DFT results

a mean-field microkinetic model on optB88-vdW//rev-vdW-DF2 (worse than guessing on published processes) predicts that thermal ALD of WSi2 on Si-terminated tetragonal WSi2(112) from W((CH3)3CN)2(N(CH3)2)2, then SiH3N(CH3)2 (doses: 10 Pa for 2 s then 100 Pa for 10 s, with 5 s purges) (remark: this model missed its lab check; growth from the precursor alone may be false; the model has no sink for the precursor's carbon, so any that stays limits growth; saturation is unsure, as dense layers rebuild the surface; self-limited growth, off the film's composition, with solid Si3N4 favoured; not yet steady) has a net number of Si atoms deposited per unit area per cycle at 300 °C of 0.00 atoms/nm² and a net number of W atoms deposited per unit area per cycle at 300 °C of 0.44 atoms/nm². a mean-field microkinetic model on rev-vdW-DF2 (worse than guessing on published processes) predicts that thermal ALD of TiSi2 on Si-terminated C54-TiSi2(111) from Ti(CH3)2Cp2, then SiH3Cl (doses: 10 Pa for 2 s then 100 Pa for 10 s, with 5 s purges) (remark: this model missed its lab check; the model has no sink for the precursor's carbon, so any that stays limits growth; saturation is unsure, as dense layers rebuild the surface; no growth of TiSi2, with solid SiC favoured; that may be false, as this functional puts deposition too far uphill) has a net number of Si atoms deposited per unit area per cycle at 100 °C of 0.00 atoms/nm², a net number of Ti atoms deposited per unit area per cycle at 100 °C of 0.00 atoms/nm², a net number of Si atoms deposited per unit area per cycle at 200 °C of 0.00 atoms/nm², a net number of Ti atoms deposited per unit area per cycle at 200 °C of 0.00 atoms/nm², a net number of Si atoms deposited per unit area per cycle at 300 °C of 0.00 atoms/nm² and a net number of Ti atoms deposited per unit area per cycle at 300 °C of 0.00 atoms/nm². a mean-field microkinetic model on optB88-vdW//rev-vdW-DF2 (worse than guessing on published processes) gives TaSi2 growth on the Si-terminated TaSi2(10-12) surface by thermal ALD with sequential pulses of Ta(N(CH3)2)5, SiHCl3 and finally H2 (doses: 10 Pa for 2 s then 100 Pa for 10 s then 100 Pa for 10 s, with 5 s purges) (remark: this model missed its lab check; the model has no sink for the precursor's carbon, so any that stays limits growth; saturation is unsure, as dense layers rebuild the surface; etching, with solid TaC favoured; that may be false, as this functional puts deposition too far uphill; the amount may depend on the film's assumed reach) a net number of Si atoms deposited per unit area per cycle at 400 °C of -5.7 atoms/nm² and a net number of Ta atoms deposited per unit area per cycle at 400 °C of -2.8 atoms/nm².